DFT results

| compound | space group | system | theory | remark | result |
|---|---|---|---|---|---|
| Ag1 H1 Se1 | #9 | - | PET-OMAD-S (machine-learned potential) | without LO-TO splitting | top zone-centre optical mode 2151 cm^-1 |
| Pd3 S1 Se4 Te1 | #156 | (0001)-plane biaxial strain: +0.5% | HSE06+D3(BJ) | - | computed band gap 0.00 eV |